Q: What does SevenNet-l3i5 (machine-learned potential) give for monoclinic Nb6C5 in C2/m?
A: The E_f is -0.58 eV/atom.

Task: estimate the BLYP+D3 result for monoclinic BaCF in C2/m (remark: doubtful: it includes the strain energy of another functional's geometry).
Answer: E_f -2.33 eV/atom

Q: What does DFT-LDA give for monoclinic Zn2SnAs3 in Cc (remark: doubtful: it includes the strain energy of another functional's geometry)?
A: The E_f is 0.00 eV/atom.

Task: estimate the r2SCAN-L result for KCd2Hg2As3 in R-3m (remark: doubtful: it includes the strain energy of another functional's geometry).
Answer: E_f -0.18 eV/atom

Q: What does HSE06 hybrid DFT give for Ti3PtO in Pm-3m (remark: doubtful: it includes the strain energy of another functional's geometry)?
A: The E_f is -1.59 eV/atom.

Q: What does PET-MAD-S 1.6+D3(BJ) (machine-learned potential) give for Li4In2Al2Se3S5 in P1?
A: The E_f is -1.30 eV/atom.

Q: What does MACE-MPA-0 (machine-learned potential) give for trigonal AlSiSb in P-3m1?
A: The E_f is 0.07 eV/atom.

Q: What does DFT (PBEsol) give for trigonal TaSiGe in P3_112?
A: The E_f is -0.43 eV/atom.